{"formula": "ordered In0.5Al0.5Sb", "sg": "P-4m2, tetragonal", "xc": "PBE", "elastic stiffness c33 [GPa]": 64.96, "elastic stiffness c44 [GPa]": 30.75, "Poisson's ratio (Voigt–Reuss–Hill average)": 0.267, "H_V (empirical estimate) [GPa]": 3.650, "longitudinal sound velocity v_l (polycrystalline) [km/s]": 3.950, "aggregate shear-wave velocity V_S [km/s]": 2.228}
{"formula": "NdGeSi", "sg": "Imma, orthorhombic", "case": "(001) in-plane biaxial strain of -4.5%, no out-of-plane cell relaxation", "xc": "r2SCAN", "magnetization M [μB per atom]": 1.1}
{"formula": "Hg2SeTe", "sg": "P3m1", "xc": "WC", "atomic volume [A^3/atom]": 32}
{"formula": "In2NP", "sg": "R3m, rhombohedral", "xc": "PBE", "atomic volume [A^3/atom]": 21}